DFT results

hybrid DFT (HSE06) gives a vacancy on the Ga site near the interface of HfO2 and GaAs (110) (3.3 Å toward the GaAs interior from interface 2, at the lower (110) face of GaAs against HfO2, 4 As neighbour shell) (remark: one site in one model; a metastable level; the defect moves or rebonds away from this site; includes a wider rearrangement of the stack; not converged with the cell's size; this method missed its lab check) a Fermi level position above the GaAs VBM where the stable charge state changes between +3 and +2 of 0.43 eV, an EC − Et (+3/+2, GaAs) of 0.82 eV, a +3/+2 CTL referenced to the VBM of amorphous HfO2 of 3.57 eV and a (+3/+2) charge transition level below the CBM of amorphous HfO2 of 1.98 eV.
hybrid DFT (HSE06) gives the arsenic vacancy (V_As) close to the interface of gallium-terminated GaAs(001) with Al2O3 (interface 1 (Al2O3 on the upper cation-terminated (001) face of GaAs), 7.6 Å into GaAs, bonded to 4 Ga) (remark: one site in one model; one charge is only metastable; the defect moves or rebonds away from this site; not converged with the cell's size; this method missed its lab check) a Fermi level position above the GaAs VBM where the stable charge state changes between -1 and -2 of 1.26 eV, an EC − Et (-1/-2, GaAs) of -0.01 eV, a -1/-2 CTL referenced to the VBM of amorphous Al2O3 of 3.99 eV and a (-1/-2) charge transition level below the CBM of amorphous Al2O3 of 1.45 eV.